r2SCAN meta-GGA gives InAlSb2 in P3m1, No. 156 (+2% strain along [11-20], no Poisson relaxation) (remark: without LO-TO splitting) a highest Γ-point phonon frequency of 304 cm-1.

SevenNet-0 (machine-learned potential) predicts that CaSrGe2O6 in P4/mmm (remark: without LO-TO splitting) has a highest Γ-point phonon frequency of 695 cm-1.

PET-MAD-S 1.6 (machine-learned potential) gives PbGeBi2 in R3m (remark: doubtful: it relaxed to a cell whose proportions differ from the given one's by over 8%; without LO-TO splitting) a highest Γ-point phonon frequency of 146 cm-1.

PET-OMat-S (machine-learned potential) gives PtNi2RuAl2 in P4mm, No. 99 (remark: without LO-TO splitting) a highest Γ-point phonon frequency of 335 cm-1.

PET-MAD-S 1.6 (machine-learned potential) predicts that TaN in P-6m2, No. 187 (same cell size and shape as WN) (remark: without LO-TO splitting) has a highest Γ-point phonon frequency of 559 cm-1.

SevenNet-0 (machine-learned potential) gives a nanosheet of ZrPtS4 (uniaxially strained in-plane by -1%, normal to a shortest lattice vector) (remark: without LO-TO splitting) a highest Γ-point phonon frequency of 317 cm-1.

GGA-PBE predicts that a sheet of W2Se3S (remark: without LO-TO splitting) has a highest Γ-point phonon frequency of 382 cm-1.

SevenNet-0 (machine-learned potential) gives InAu3O2 in R-3m, No. 166 (remark: doubtful: it relaxed to a cell whose proportions differ from the given one's by over 8%; without LO-TO splitting) a highest Γ-point phonon frequency of 477 cm-1.

MACE-MPA-0 (machine-learned potential) gives CoPdNiSi6 in P3m1, No. 156 (remark: without LO-TO splitting) a highest Γ-point phonon frequency of 356 cm-1.

r2SCAN meta-GGA gives L12 TaCo3 in Pm-3m, No. 221 (remark: without LO-TO splitting) a highest Γ-point phonon frequency of 276 cm-1.

r2SCAN+rVV10 predicts that Sn2SSe in Pmn21, No. 31 (remark: without LO-TO splitting) has a highest Γ-point phonon frequency of 264 cm-1.

GGA-PBE predicts that InGaPAs in Pmm2, No. 25 (uniaxial strain ∥ [010]: +2.4%) (remark: without LO-TO splitting) has a highest Γ-point phonon frequency of 301 cm-1.